At the DFT (PBEsol) level, GeHfSiN4 (space group Pm, No. 6) (remark: doubtful: the cell and its end members may not have kept one structure) shows an E_mix (ref. GeSi2N4 and GeHf2N4, both Pm) of 37.65 meV/atom.